## LaSn3 on top of c-BN(001)
r2SCAN meta-GGA results
interface energy: 3.15 J/m²

## Ta2Se on Si(001)
r2SCAN meta-GGA results
interface energy: 1.09 J/m²